crystal  system  theory  remark  result
Ge  antimony at a substitutional site next to the vacancy, at the measured lattice, charge 0, spin 1/2, about Cs symmetry, nucleus: Sb with 3 Ge at 2.64 to 2.66 Å, part of the defect, 3.56 Å from the atom with the most spin  PBEsol on HSE06 geometries  another electronic state than HSE06's  ¹²¹Sb nuclear quadrupole coupling constant 135 MHz; net spin within the atom's Voronoi cell 0.033 electrons
AlN  antimony-for-nitrogen substitution, charge +3, spin 3/2, about C3v symmetry, nucleus: Sb with 4 Al at 2.54 to 2.55 Å, part of the defect and with the most spin  hybrid DFT (HSE06)  the ground state is unsure  ¹²¹Sb nuclear quadrupole coupling constant 81.9 MHz; nuclear quadrupole coupling asymmetry η 0.00; net spin within the atom's Voronoi cell 1.325 electrons; PAW-sphere s spin population of the atom 0.025 electrons; local p-channel spin population (PAW-sphere projection) 0.990 electrons; d-projected spin magnetization within the atom's PAW sphere 0.011 electrons